We ran transition-state theory on HSE06-D3(BJ)//r²SCAN+rVV10 (no better than guessing on published processes) on the initial uptake of Ge2H6 with no inhibitor on bare Ge(100)-p(2x2) slab with buckled dimers compared with an amorphous SiO₂ slab terminated by 4.1 OH per nm² (precursor at 10 Pa) (remark: r2SCAN+rVV10 missed its lab check on sticking probabilities; first steps on ideal surfaces, not a film's selectivity; one patch of a glass that a learned potential made; the slab has a lower form; this approach missed its lab check on selectivity; uptake on bare Ge is rough) and found that its log10 of the uptake rate on bare Ge over that on SiO2 (400 °C) is 11.0, its log10 of the uptake rate on bare Ge over that on SiO2 (500 °C) is 9.6 and its log10 of the uptake rate on bare Ge over that on SiO2 (600 °C) is 7.9.